Calculated properties

Hf3TiO8 (space group I-42m) by PBEsol => effective mass of electrons 2.93 m_0
Cd2SnS3 (space group P-3m1) by PBEsol (remark: without LO-TO splitting) => highest optical phonon frequency at Γ 252 1/cm
SiC (silicon carbide) (space group P3m1) by GW (G₀W₀@PBEsol) => calculated bandgap 2.6 eV [experimental value: SiC (α (mainly 6H), P63mc): band gap = 2.86 eV (298 K)]
Cd3CoNiO6 (space group R-3c) by PBE+U => volume 13 Å³ per atom